Simulation summary

interstitial F at the Σ3 (112)[1-10] symmetric tilt grain boundary in fluorite CoSi2 (one impurity atom per 1.04 nm²) was studied in RPBE (remark: not checked against measurements), where its ground-state-site segregation energy from an interstitial site in bulk CoSi2 (negative if energetically favourable) equals -2.40 eV.